* AgSnSi2Te6 [C2/c]: r2SCAN+rVV10 energy of formation -0.03 eV per atom
* C2H2ClN3 [No. 29]: r2SCAN+rVV10 energy of formation -0.04 eV per atom